Simulation summary

compound, symmetry, system, method, result
4H-NbSe2, P-6m2, "sheet, 2 layers", PBE+D3(BJ), mean distance to the nearest neighbour 2.592 Å; height between the outermost atoms 9.498 Å; mean spacing of the layers 6.123 Å
tetragonal ZnHg2SeTe2(100) surface, I-4m2, 9.0 Å film, PBE, mean distance to the nearest neighbour 2.656 Å; distance between the film's outermost nuclei 7.208 Å; shortest distance between two atoms 2.625 Å
rhombohedral BiTlTe2(11-20) surface, R-3m, 4.5 Å film, PBEsol, mean distance to the nearest neighbour 2.974 Å; distance between the film's outermost nuclei 2.288 Å; shortest distance between two atoms 2.877 Å
cubic CsO4Cl(001) surface, -, 12.1 Å film, r2SCAN, mean distance to the nearest neighbour 1.756 Å; distance between the film's outermost nuclei 9.590 Å; shortest distance between two atoms 1.445 Å
tetragonal AlScN2(001) surface, I4_1/amd, 8.4 Å film, PBEsol, mean distance to the nearest neighbour 2.046 Å; distance between the film's outermost nuclei 6.462 Å; shortest distance between two atoms 1.911 Å
monoclinic NiPdGeSi(001) surface, P2_1/m, 18.0 Å film, PBEsol, mean distance to the nearest neighbour 2.344 Å; distance between the film's outermost nuclei 16.93 Å; shortest distance between two atoms 2.254 Å
WMoSe4, C2/m, "sheet, 1 layer", PBE+D3(BJ), mean distance to the nearest neighbour 2.532 Å; height between the outermost atoms 3.360 Å; lattice constant a 3.285 Å; lattice constant b 5.690 Å
rhombohedral LaRbO2(11-20) surface, R-3m, 5.6 Å film, PBE, mean distance to the nearest neighbour 2.477 Å; distance between the film's outermost nuclei 4.000 Å; shortest distance between two atoms 2.252 Å
cubic NiCu3(111) surface, Pm-3m, 6.1 Å film, PBEsol, mean distance to the nearest neighbour 2.477 Å; distance between the film's outermost nuclei 4.066 Å; shortest distance between two atoms 2.456 Å
Cd2SSe, P3m1, "(11-20) surface, 8.6 Å film", PBE, mean distance to the nearest neighbour 2.548 Å; distance between the film's outermost nuclei 7.045 Å; shortest distance between two atoms 2.483 Å
tetragonal CuLa2Si(110) surface, P4/mmm, 5.1 Å film, PBE, mean distance to the nearest neighbour 2.923 Å; distance between the film's outermost nuclei 2.697 Å; shortest distance between two atoms 2.867 Å
L10 FeNi(101) surface, P4/mmm, 16.5 Å film, PBE, mean distance to the nearest neighbour 2.492 Å; distance between the film's outermost nuclei 14.35 Å; shortest distance between two atoms 2.474 Å